Within r²SCAN, the (111) surface of Fr3ScF6 in Fm-3m is found to have a surface energy of 0.2 J/m2. Within r²SCAN, the (100) Fe2Mn3SiC surface in Fd-3m is found to have a surface energy of 2.2 J/m2. Within r2SCAN+rVV10, the (30-2) SnTl4S4 surface in C2/m is found to have a surface energy of 0.3 J/m2. the (10-14) NbNaN2 surface in R-3m was studied in r²SCAN, where its surface energy equals 0.7 J/m2.